First-principles data

When a freestanding HfO₂ membrane with (010) faces and 6 cation layers, derived from the antipolar orthorhombic Pbca polymorph (bare slab, Miller indices for a 10.0 × 5.2 × 5.0 Å cell) is calculated with LDA on r²SCAN+rVV10 geometries (remark: not checked against measurements), the surface energy γ (mean of both faces) is 2.0 J m⁻², the excess energy over the monoclinic bulk crystal (space group P21/c) is 561.1 meV per cation, the bulk energy difference ΔE, parent phase minus monoclinic (P21/c) phase is 28.9 meV per cation and the magnitude of the vacuum-level offset between the two faces is 0.00 eV.
We ran r²SCAN+rVV10 on the removal of one surface atom as AlCl3(g) on HCl-covered hydroxylated α-Al₂O₃(0001) (bridging OH 15.3 nm⁻², HCl 4.4 nm⁻²) (surface unit cell of 1.37 nm²) (remark: not checked against measurements; an upper bound) and found that its energy cost of removal at the easiest site found, with any ligands abstracted from the surface is 3.68 eV.
We ran DD-RSH-CAM on Gd_Si in 3C-SiC (F4̄3m, #216) (remark: this method missed its lab check; 4f levels left out) and found that its (+1/0) CTL above the VBM is 0.55 eV, its (+1/0) CTL below the CBM is 1.90 eV, its (0/-1) CTL above the VBM is 1.19 eV and its (0/-1) CTL below the CBM is 1.25 eV.
When O_i in a-Ga-Zn-O (Ga:Zn = 2:1) (O_a–O_b peroxo species when q = 0, r(O_a–Ga) = 1.86, 1.92 Å, r(O_b–Ga) = 2.04 Å, r(O_b–Zn) = 2.11 Å) is calculated with r2SCAN (remark: a learned potential made the glass; not checked against measurements, and a related check on crystals missed; one site in one model), the (0/-2) CTL above the VBM is 0.00 eV.
We ran r²SCAN ΔSCF on r²SCAN+rVV10 geometries on a P atom (bonded to 3 H, and to Mo of the surface) of intact adsorbed PH3 on Mo(110) with half a monolayer of O adsorbed at three-fold hollows in a (2×1) pattern (adsorbed at a surface density of 0.89 × 10¹⁴ per cm²) (remark: its lab check passed, but had no case like this) and found that its phosphorus 2p3/2 electron binding energy below the Fermi level after calibration against a single experimental peak is 130.76 eV.
When the reaction [C4H9O3P]H* + MoCl5 → [C4H9O3P]MoCl4* + HCl at a full inhibitor layer of butylphosphonic acid (bound by BuPO3H2 → PC4H10O3* + H*; 3.8 per nm²) on clean C54-TiSi₂(001) surface (in-plane cell area 1.57 nm², pressure of the gas 10 Pa) is calculated with transition-state theory on optB88-vdW//r²SCAN+rVV10 (remark: not checked against measurements; each molecule is taken to wait as the bound ion; from a constrained structure, not a true saddle; the constraint may raise the top; the products lie above the transition state; the slab has a lower form; with estimated vibrations), the log10 of the fraction of impinging molecules that react at 400 °C is -2.5.
We ran rev-vdW-DF2 on Al(N(CH3)2)2Cl adsorbed on Al-terminated θ-CuAl2(001) (remark: this method missed its lab check on binding energies) and found that its harmonic ΔG_ads at 200 °C, 10 Pa is -1.20 eV, its harmonic ΔG_ads at 300 °C, 10 Pa is -0.88 eV and its harmonic ΔG_ads at 400 °C, 10 Pa is -0.56 eV.
We ran PBEsol on the band of the antisymmetric N-C stretch of CH3 bonded to N (mixed with the rock of CH3 bonded to N; one mode per cell) at the reacting site after the step O-H* + O-Hf(C5H5)(NMe2)2* → (O)2Hf(C5H5)(NMe2)* + HNMe2 (earlier: HfCp(NMe2)3 binds at O-H and loses NMe2 as HNMe2) on amorphous SiO2 with 4.1 OH per nm² (1.5 nm² cell) (remark: not checked against measurements; one small patch, and a learned potential made the glass; the product may have lower forms) and found that its out-of-plane IR intensity per cell is 0.4 km/mol.
When a Ga atom (bonded to 4 O; 2.92 Å from the defect) at an O vacancy (charge 0; the missing O was bonded to 1 Ga and 2 Zn; nearest metals Ga at 1.5 Å, Zn at 1.6 Å, Zn at 2.6 Å, Ga at 2.9 Å and Zn at 3.7 Å) in amorphous In-Ga-Zn oxide (In:Ga:Zn = 1:3:6) is calculated with HSE06 on r²SCAN geometries (remark: such values missed their lab check; a learned potential made the glass; includes a lasting rearrangement of the glass), the ⁷¹Ga quadrupole coupling C_Q (eQV_zz/h) is 15.1 MHz.
When the ligand exchange reaction [Ni(H₂O)₆]²⁺ + C₂H₃N₃ → [Ni(C₂H₃N₃)(H₂O)₅]²⁺ + H₂O in water (ligand, in any protonation state: 1,2,3-triazole) is calculated with ωB97M-V/C-PCM//B3LYP-D4 with no outer waters (remark: the same calculation in ωB97M-V/SMD missed its lab check; a structure keeps a stray imaginary mode), the log₁₀ K_bind (25 °C) is 3.2.
When perovskite SrTiO3 with 4 Ba for Sr in 8 formula units (one quasi-random cell, (001) film clamped to the lattice of SrRuO3, space group P42mc, pseudocubic axes a ≤ b) is calculated with PBEsol (remark: not checked against measurements; for one orientation of the dopants; the cell is polar, so this may be a frozen ferroelectric's response; omits the quantum motion that keeps real SrTiO3 non-polar; includes local shifts around the defects), the ionic polarization P_ion (nominal charges) is 20.8 μC cm⁻².
When the reaction Me-amd* → CH3NC(CH3)NCH2* + H* on Ru(10-11) (Me-amd: N,N'-dimethylacetamidinate) is calculated with RPBE//rev-vdW-DF2 (remark: not checked against measurements), the reaction energy at infinite separation of the adsorbed species is -0.38 eV.